Compound; Space group; Case; Method; Remark; Result
Li5PO; P4/mmm; -; PBEsol; doubtful: two programs disagree under PBEsol; lowest optical-branch frequency at the BZ center (negative for an imaginary mode) 120.8 cm⁻¹
BaVPO6; P312; -; PBEsol; -; "lowest optical-branch frequency at the BZ center (negative for an imaginary mode) -112.1 cm⁻¹; average electronic part of the relative permittivity 4.685; orientationally averaged refractive index in the long-wavelength limit 2.165"
ordered PbS0.25Se0.25Te0.5; Pmm2; -; PET-MAD-S 1.6 (machine-learned potential); -; lowest optical-branch frequency at the BZ center (negative for an imaginary mode) -85.02 cm⁻¹
Fe3Ir4Ga; P4/mmm; -; r2SCAN; -; lowest optical-branch frequency at the BZ center (negative for an imaginary mode) 94.38 cm⁻¹
Hf2WAl3; R-3m; +1.5% uniaxial deformation along [0001]; r2SCAN; -; lowest optical-branch frequency at the BZ center (negative for an imaginary mode) 106.0 cm⁻¹
L12 HfPt3; Pm-3m; -0.75% biaxial strain in the (001) plane; r2SCAN; -; lowest optical-branch frequency at the BZ center (negative for an imaginary mode) 112.1 cm⁻¹
In2SnBr2I2; C2/m; -; SevenNet-l3i5 (machine-learned potential); -; lowest optical-branch frequency at the BZ center (negative for an imaginary mode) -39.20 cm⁻¹
InGa6As5Sb2; Imm2; +2% biaxial strain in the (001) plane, other dimensions held; r2SCAN; -; lowest optical-branch frequency at the BZ center (negative for an imaginary mode) 38.06 cm⁻¹
HfCu6Ga; P4/mmm; -; PET-OMat-S (machine-learned potential); -; lowest optical-branch frequency at the BZ center (negative for an imaginary mode) 82.87 cm⁻¹
indium vanadate (InVO4); Cmcm; -; r2SCAN; -; "lowest optical-branch frequency at the BZ center (negative for an imaginary mode) 107.7 cm⁻¹; orientation-averaged phonon thermal conductivity at 300 K 11.82 W/mK; isotopically pure lattice thermal conductivity κ_pure at 300 K, averaged over x, y and z 11.84 W/mK"
BaTiAs2; P6_3/mmc; -; PBEsol; -; lowest optical-branch frequency at the BZ center (negative for an imaginary mode) 67.83 cm⁻¹
ordered Al0.75Ga0.25P0.25As0.25Sb0.5; Amm2; -; r2SCAN; -; lowest optical-branch frequency at the BZ center (negative for an imaginary mode) 57.65 cm⁻¹